{"compound": "hexagonal NaSiB", "space_group": "P6₃/mmc", "method": "r²SCAN+rVV10", "heat of formation [eV atom⁻¹]": 0.0}
{"compound": "cubic MnV₃", "space_group": "Pm-3n", "method": "DFT (PBE)", "heat of formation [eV atom⁻¹]": -0.1}